r2SCAN predicts that intermetallic Nb7Mn6(10-11) surface (space group #166) (8.4 Å thick layer) has an average nearest-neighbor distance ⟨dNN⟩ of 2.598 Å, a slab thickness between the outermost nuclei of 8.241 Å and a smallest interatomic separation of 2.491 Å.
PBEsol+U+SOC predicts that zircon-type HoVO4(100) surface (7.1 Å thick layer) has a net spin moment of 0.65 μB per atom.
SevenNet-0 (machine-learned potential) gives the Zn_Ag defect in intermetallic SrAg2GaSn (space group #107) (1 of 10 replaced) a substitution energy E_sub of -0.08 eV.
PBEsol gives intermetallic NbWPtAl3 (space group #160) a Debye characteristic temperature from elastic data of 466.3 K.
PBEsol predicts that intermetallic Ti5Ru4Rh(110) surface (space group #123) (8.6 Å thick layer) has an electron work function of 4.58 eV.
r2SCAN gives Sn6PbGeSi4 (space group #21) an electronic density of states near the Fermi level (within about 0.4 eV) of 0.044 states/eV per atom and an enthalpy of mixing ΔH_mix from the I-4m2 end members Sn3GeSi2 and Sn3PbSi2 of 5.285 meV per atom.
HSE06 predicts that half-Heusler VRuSb(110) surface (space group #216) (10.6 Å thick layer) has an electron affinity χ of 4.12 eV.
HSE06 predicts that the (10-10) surface of manganese iron arsenide MnFeAs (space group #189) (21.4 Å thick layer) has an electronic density of states near the Fermi level (within about 0.2 eV) of 0.289 states/eV per atom, a spin polarization near the Fermi level of 14.62 % and a largest on-site spin moment of 3.977 μ_B.